rev-vdW-DF2 gives atomic I on Ni(111) a minimum adsorbate–surface I–Ni distance of 2.55 Å.